| crystal | space group | system | theory | remark | result |
|---|---|---|---|---|---|
| L12 Fe3Pd(111) | Pm-3m | thickness t = 6.5 Å | PBEsol | - | density of states within about 0.2 eV of the Fermi level 1.348 states/eV per atom; spin polarisation near the Fermi level -73.85 %; largest spin moment on one atom 2.890 μB |
| tetragonal LaAgAl3(100) | I4mm | thickness t = 13.1 Å | r2SCAN+SOC | doubtful | density of states within about 0.2 eV of the Fermi level 0.407 states/eV per atom |
| orthorhombic CoCuSi2 | Pmc21 | - | PBEsol | - | density of states within about 0.2 eV of the Fermi level 0.298 states/eV per atom |
| cubic Mg2ZnPd | Fm-3m | - | r²SCAN | - | density of states within about 0.2 eV of the Fermi level 0.289 states/eV per atom; mean Fermi velocity 11.67 10⁵ m/s |